amorphous Ga-Zn oxide (Ga:Zn = 2:1), O atom (neighbours Ga at 1.88 Å (which has 4 O), Ga at 1.91 Å (4 O), Ga at 1.91 Å (4 O); 2.65 Å from the defect) at interstitial H (charge -1; as H on metal; nearest metals Zn at 1.7 Å, Zn at 1.7 Å, Ga at 2.5 Å, Ga at 3.1 Å and Ga at 3.3 Å)
functional: HSE06 on r2SCAN geometries
remark: such values missed their lab check; a learned potential made the glass; usually not the lowest form at this charge; includes a lasting rearrangement of the glass
quadrupole coupling C_Q of ¹⁷O: 6.61 MHz
field-gradient asymmetry η: 0.31

In-Zn-O in the amorphous phase (In:Zn at. ratio 1:2), O atom (bonded to 2 In and 2 Zn; 3.31 Å from the defect) at interstitial H (charge -1; as a hydroxyl; nearest metals Zn at 2.3 Å, In at 2.4 Å, Zn at 2.5 Å, Zn at 2.6 Å and In at 3.1 Å)
functional: LAK on r2SCAN geometries
remark: such values missed their lab check; a learned potential made the glass; it may ionize in a larger cell; metals trap two of the electrons, and in HSE06 such forms are almost never as stable as charge +1; includes a lasting rearrangement of the glass
quadrupole coupling C_Q of ¹⁷O: 2.48 MHz

Ga-Zn-O in the amorphous phase (Ga:Zn at. ratio 5:1), O atom (bonded to 3 Ga at 1.82 to 1.92 Å) (the higher in coupling of 2 such), quenched sample no. 4, free of defects
functional: r2SCAN with semicore states
remark: such values missed their lab check; a learned potential made the glass
quadrupole coupling C_Q of ¹⁷O: 5.73 MHz

amorphous 3:1:1 indium-gallium-zinc oxide, O atom (bonded to 3 In and 1 Ga; 3.56 Å from the defect) at an O vacancy (charge 0; the missing O was bonded to 4 In; nearest metals In at 1.8 Å, In at 2.1 Å, In at 2.4 Å, In at 2.6 Å and In at 3.8 Å)
functional: HSE06 on r2SCAN geometries
remark: such values missed their lab check; a learned potential made the glass
quadrupole coupling C_Q of ¹⁷O: 2.65 MHz

In-Ga-O in the amorphous phase (In:Ga at. ratio 1:5), O atom (bonded to 1 In and 2 Ga; 3.91 Å from the defect) at an O vacancy (charge 0; the missing O was bonded to 1 In and 2 Ga; nearest metals Ga at 1.5 Å, In at 1.8 Å, Ga at 2.3 Å, Ga at 3.2 Å and Ga at 3.4 Å)
functional: r²SCAN
remark: such values missed their lab check; a learned potential made the glass
quadrupole coupling C_Q of ¹⁷O: 5.84 MHz
field-gradient asymmetry η: 0.37

In-Ga-O in the amorphous phase (In:Ga at. ratio 1:2), O atom (bonded to 1 In and 2 Ga; 3.08 Å from the defect) at interstitial H (charge -1; as a hydroxyl; nearest metals Ga at 2.5 Å, Ga at 2.6 Å, In at 2.7 Å, In at 3.2 Å and Ga at 3.2 Å)
functional: HSE06 on r2SCAN geometries
remark: such values missed their lab check; a learned potential made the glass; metals trap two of the electrons, and in HSE06 such forms are almost never as stable as charge +1
quadrupole coupling C_Q of ¹⁷O: 5.76 MHz

amorphous 2:3:1 indium-gallium-zinc oxide, O atom (bonded to 2 In and 2 Zn; 2.51 Å from the defect) at an O vacancy holding one H (charge +1; as H on metal; the missing O was bonded to 2 Ga and 1 Zn; nearest metals Ga at 1.7 Å, Ga at 1.7 Å, Zn at 2.6 Å, Ga at 3.5 Å and Zn at 3.5 Å)
functional: LAK on r2SCAN geometries
remark: such values missed their lab check; a learned potential made the glass; includes a lasting rearrangement of the glass
quadrupole coupling C_Q of ¹⁷O: 2.15 MHz

amorphous In-Zn oxide (In:Zn = 5:1), O atom (bonded to 3 In and 1 Zn at 2.12 to 2.35 Å), defect-free, quenched sample 3
functional: LAK on r2SCAN geometries
remark: such values missed their lab check; a learned potential made the glass
quadrupole coupling C_Q of ¹⁷O: 2.72 MHz

amorphous Ga<sub>2</sub>O<sub>3</sub> (a-Ga<sub>2</sub>O<sub>3</sub>), O atom (bonded to 2 Ga at 1.84 to 1.90 Å), quenched sample no. 5, free of defects
functional: r2SCAN with semicore states
remark: such values missed their lab check; a learned potential made the glass; the sign means little, as η is near 1
quadrupole coupling C_Q of ¹⁷O: 5.23 MHz

amorphous 1:1:2 indium-gallium-zinc oxide, O atom (bonded to 2 Ga and 1 Zn; to 1 In, 1 Ga and 2 Zn without the defect; 1.93 Å from the defect) at an O vacancy (charge +2; the missing O was bonded to 1 In and 2 Ga; nearest metals Ga at 1.8 Å, In at 2.4 Å, Ga at 2.7 Å, Ga at 3.2 Å and In at 3.6 Å)
functional: HSE06 on r2SCAN geometries
remark: such values missed their lab check; a learned potential made the glass
quadrupole coupling C_Q of ¹⁷O: 6.09 MHz

Ga-Zn-O in the amorphous phase (Ga:Zn at. ratio 1:2), O atom (bonded to 2 Ga and 1 Zn; 3.28 Å from the defect) at an O vacancy (charge +2; the missing O was bonded to 1 Ga and 3 Zn; nearest metals Zn at 2.3 Å, Zn at 2.4 Å, Zn at 2.7 Å, Ga at 3.0 Å and Ga at 3.5 Å)
functional: HSE06 on r2SCAN geometries
remark: such values missed their lab check; a learned potential made the glass
quadrupole coupling C_Q of ¹⁷O: 4.86 MHz

amorphous 5:1:6 indium-gallium-zinc oxide, O atom (bonded to 1 In and 2 Zn; to 2 In and 2 Zn without the defect; 3.91 Å from the defect) at interstitial H (charge -1; as H on metal; nearest metals Zn at 1.7 Å, In at 1.9 Å, Zn at 2.2 Å, Zn at 3.3 Å and In at 3.5 Å)
functional: HSE06 on r2SCAN geometries
remark: such values missed their lab check; a learned potential made the glass; usually not the lowest form at this charge
quadrupole coupling C_Q of ¹⁷O: 3.66 MHz